According to BLYP+D3(BJ), C6H2Br2N2O (P212121, no. 19) (at p = 2 GPa) has an electron band mass of 3.68 m_e.
At the r2SCAN meta-GGA level, ordered Mg2Zn0.5Hg0.5As2 (P3m1, no. 156) shows an optical transition energy (median) of 3.523 eV.